CsRbVF2Br4 in I-4m2 | TASK | magnetic moment per atom 0.11 Bohr magnetons per atom